Formula	System	Method	Remark	Ge-I distance at the transition state (a bond that the reaction forms) [Å]	Ge-H distance at the transition state (a bond that the reaction forms) [Å]	Iodine–hydrogen separation in the transition state for the bond that breaks [Å]	Scissile Ge–Ge bond length in the transition-state geometry [Å]
(110)-oriented germanium in which every top surface atom carries one H atom	etch step (*Ge)(*GeH)GeI2 + HI(g) → (*Ge)GeI3 + *GeH2 (HI breaking the Ge-Ge chain bond; once the site has reacted with 1 HI), 1.36 nm² surface cell	r2SCAN+rVV10	other bonds change too; the saddle covers only a later part of the step	4.01	1.78	1.93	3.34